Crystal & Space group & Case & Method & Remark & Energy relative to the P-6m2 order with 35% unlike pairs [meV/atom] \\
\hline
NbSeTe & P$\bar{6}$m2 & P$\bar{6}$m2-ordered, unlike-pair fraction 30% & LDA & doubtful: it includes the strain energy of another functional's geometry & 1.695 \\
2H-MoSSe & P63mc & - & PBE+D3(BJ) & - & -5.667 \\